DFT results

r²SCAN+rVV10 gives ScSCl (Pmmn) a ρ_calc of 2.71 g/cm³, an energy above the lowest-energy combination of other phases of -2 meV/atom and a cohesive energy of 5.22 eV/atom.

DFT (r2SCAN) predicts that Mg₂VH₆ (P4₂/mnm) has an average volume per atom of 9.5 Å³/atom.

DFT (r2SCAN) gives La2O2S (Pnnm) a magnetization M of 0.00 μ_B/atom.

DFT (PBE) predicts that LaMgTl (P6₃mc) has a magnetization M of 0.00 μ_B/atom.

DFT (r2SCAN) predicts that Zr5Sb3 (P63/mcm) has a ρ_calc of 7.55 g/cm³, a cohesive energy of 5.28 eV/atom and a density of states at the Fermi level of 0.69 per eV per atom.

hybrid DFT (HSE06) gives La₂TiVO₆ (R3̄) a magnetization M of 0.00 μ_B/atom.

hybrid DFT (HSE06) gives Tm₂O₂Se (P3̄m1) (remark: 4f levels left out) a calculated energy band gap of 3.08 eV.

DFT (r2SCAN) predicts that Ba₂InS₃Cl (Cmc2₁) has a calculated direct gap E_g^dir of 3.08 eV.

DFT (r2SCAN) predicts that Y₃Hg₂Ga₄ (P6̄2m) has a ρ_calc of 8.10 g/cm³, an energy above the lowest-energy combination of other phases of 48 meV/atom, a cohesive energy of 3.37 eV/atom and a density of states at the Fermi level of 0.47 per eV per atom.

a fit to the RPA's screening (on r²SCAN's bands) gives BiAlSe₃ (Ama2) a range-separation parameter μ of 1.14 Å⁻¹.

hybrid DFT (HSE06) gives Ba₃Fe₂O₇ (Cmce) a formation energy of -2.15 eV/atom.

Measurements on KCdCl3 (Pnma) find a density of 3.33 g/cm³ (E24). r²SCAN+rVV10 predicts that KCdCl₃ (Pnma) has a ρ_calc of 3.42 g/cm³, an energy above the lowest-energy combination of other phases of -29 meV/atom and a cohesive energy of 3.06 eV/atom.

r²SCAN+rVV10 predicts that BaSnS₃ (Pnma) has a magnetization M of 0.00 μ_B/atom.

hybrid DFT (HSE06) gives SrCuScSe₃ (Cmcm) a formation energy of -1.67 eV/atom.

hybrid DFT (HSE06) predicts that MgAl2O4 (R3m) has a magnetization M of 0.00 μ_B/atom.

DFT (r2SCAN) gives La₂Hg₃Zn (P6/mmm) a shear modulus of 26 GPa and a Young's modulus E of 67 GPa.

DFT (r2SCAN) predicts that LiMoN₂ (P6₃/mmc) has an average volume per atom of 9.5 Å³/atom.

r²SCAN+rVV10 gives L12 Pd₃Au a largest local moment of 0.24 Bohr magnetons, a magnetization of 0.14 T and a magnitude of the spin polarisation of the Fermi-level density of states of 32 %.

DFT (r2SCAN) predicts that K2SO4 (Pnma) has a calculated energy band gap of 6.29 eV.

hybrid DFT (HSE06) predicts that LiBePO4 (Pc) has a calculated energy band gap of 8.31 eV.

DFT (r2SCAN) gives Rh5Be4Ge (C2/m) a magnetization M of 0.00 μ_B/atom.

r²SCAN+rVV10 predicts that Ba₂AsF (Fdd2) has a magnetization M of 0.00 μ_B/atom.

r²SCAN+U+rVV10 gives YNiO₃ (R3̄) a formation energy of -2.47 eV/atom.

r²SCAN+rVV10 gives Hf(TeO₃)F₂ (P1̄) an average volume per atom of 12.2 Å³/atom.

DFT (r2SCAN) predicts that HfV₂S₄ (C2/m) has an average volume per atom of 18.5 Å³/atom.

DFT (r2SCAN) predicts that BaGaF5 (P212121) has an electronic part of the relative permittivity at the r²SCAN level of 2.33.

DFT (r2SCAN) predicts that La₂Au₂ZnAl (Pmc2₁) (spin-restricted) has a bulk modulus B of 73 GPa.

hybrid DFT (HSE06) gives Li₃SbS₄ (I4̄2m) a calculated direct gap E_g^dir of 3.44 eV, a ρ_calc of 2.58 g/cm³ and an energy above the lowest-energy combination of other phases of 5 meV/atom.

hybrid DFT (HSE06) predicts that Cs₂SiN₂ (C2/m) has a calculated direct gap E_g^dir of 2.13 eV.

r²SCAN+U gives FeB₂O₄ (I4̄2d) a shear modulus of 96 GPa and a Young's modulus E of 245 GPa.

DFT (r2SCAN) predicts that Dy₂Ga₇Ge₅ (P1) has a ρ_calc of 6.23 g/cm³, an energy above the lowest-energy combination of other phases of 51 meV/atom and a density of states at the Fermi level of 0.27 per eV per atom.

DFT (LDA) gives Mn₃SiC (I4/mcm) a largest local moment of 0.79 Bohr magnetons, a magnetization of 0.23 T and a magnitude of the spin polarisation of the Fermi-level density of states of 16 %.